DFT results

Crystal & Symmetry & Method & Mean nearest-neighbour (NN) distance of zinc for a coordination number of 10 [Å] & Mean nearest-neighbour (NN) distance of cadmium for a coordination number of 10 [Å] \\
\hline
VZnCd2Ga3 & C2/m & r²SCAN & 2.808 & 2.823 \\